Computed values

Crystal, Symmetry, System, Method, Theoretical smallest valence-to-conduction band gap at the same k-point [eV]
rhombohedral Sc6InN7, R-3m, "(0001) biaxial strain, ε = +3%", PBEsol, 1.185